First-principles data

Formula & Symmetry & Functional & E_f [eV per atom] \\
\hline
ordered In0.25Al0.75As & No. 215 & DFT (r2SCAN) & -0.56 \\